Calculations on RuF5* → RuF4* + F* on a RuSi(110) slab (CsCl type, Ru/Si-terminated) with a preadsorbed H coverage of 10.3 nm⁻² (supercell area of 0.97 nm²) with harmonic transition-state theory on rev-vdW-DF2 (remark: this method missed its lab check on clean surfaces' barriers; the layer rearranges into a higher form than its reference, and a lower one may exist; it may split as it lands; the barrier may be far too high, as the path may not begin at the reactant's lowest pose; the barrier may be far too high, as the top wasn't joined to the reactant; no saddle, as the path falls straight to the products; may be too fast, as any rise to the separated fragments isn't counted) yield a log₁₀ of the forward rate constant k$_f$ (s⁻¹) at 200 °C of 7.4, a log₁₀ of the forward rate constant k$_f$ (s⁻¹) at 300 °C of 8.1 and a log₁₀ of the forward rate constant k$_f$ (s⁻¹) at 400 °C of 8.5. With rev-vdW-DF2 on r2SCAN+rVV10 geometries, we obtain for the reaction S-S + HBr → S-Br + H-S of one molecule with one S-S bond in amorphous GeS2 (at one 2.06 Å bond picked for a low transition state, with the attacked S bonded to 1 S and 1 Ge, and the leaving S to 2 S at an angle of 107° to the bond) (remark: not checked against measurements; a learned potential made the glass) an energy of the molecular precursor state relative to the gas-phase molecule plus the empty glass of -0.38 eV. Calculations on the complex formed by substitutional sulfur and fluorine in an interstitial position in germanium (spin magnetic moments of 1 and 0 μB in charge states 0 and -1, respectively) with HISS (remark: one charge is never the lowest (negative U); it has rearranged away from the named sites; one vibration describes it poorly; such values missed their lab check) yield a Huang–Rhys factor S for relaxation in charge state 0 from the geometry of charge state -1 of 41, an effective phonon energy ħΩ in charge state 0, along the 0/-1 configuration coordinate of 12 meV, an effective phonon energy ħΩ in charge state -1, along the 0/-1 configuration coordinate of 15 meV and a PL FWHM (0 K, hole capture, initial charge -1) of 0.14 eV. With r2SCAN+rVV10//rev-vdW-DF2, we obtain for the reaction Ru(CH2CHCH2)2(cod)* → Ru(cyclo[CCH2CH2CHCHCH2CH2CH])(CH2CHCH2)2* + H* on Ru(0001) precovered with 7.5 CO per nm² (1.59 nm² cell, cod: 1,5-cyclooctadiene) (remark: the same calculation in rev-vdW-DF2 missed its lab check on clean surfaces' barriers; the barrier may be too high, as the path starts above the reactants' lowest state; the clean surface's value is doubtful) a transition-state destabilisation relative to the clean surface, both energies referenced to the gas (positive = less stable) of 0.79 eV. With r2SCAN-D4//ωB97X-D3(BJ), we obtain for gaseous IrCp(NCMe) (name: (acetonitrile)(cyclopentadienyl)iridium) (remark: not checked against measurements; the ion may have a lower form) an EA (adiabatic) of 0.61 eV. With r2SCAN+rVV10//rev-vdW-DF2, we obtain for the reaction cyclo[CH2CH2CH2CH2CH2CH2CHCH]* → cyclo[CH2CH2CH2CHCH2CH2CHCH]* + H* on Pt(111) (remark: not checked against measurements) a reaction energy with each species adsorbed separately of -0.18 eV. With binary-encounter-Bethe (BEB) theory on G0W0 levels//ωB97X-D3(BJ), we obtain for gaseous Fe(NO)2 (name: dinitrosyliron) (remark: not checked against measurements; spin-contaminated) a rate coefficient for ionization by electron impact (Maxwell–Boltzmann distribution, k_BT_e = 2 eV) of 3.4e-16 m³/s, a rate coefficient for ionization by electron impact (Maxwell–Boltzmann distribution, k_BT_e = 3 eV) of 2.3e-15 m³/s, a rate coefficient for ionization by electron impact (Maxwell–Boltzmann distribution, k_BT_e = 5 eV) of 1.3e-14 m³/s and a rate coefficient for ionization by electron impact (Maxwell–Boltzmann distribution, k_BT_e = 10 eV) of 6.5e-14 m³/s. With B2GP-PLYP-D3(BJ)//ωB97X-D3(BJ), we obtain for the gas-phase ion-pair formation e⁻ + Cr(CO)4(SMe2) → Cr(CO)4⁻ + Me2S⁺ + e⁻ (remark: not checked against measurements; spin-contaminated) a thermodynamic energy threshold E$_{thr}$ at 0 K of 8.62 eV.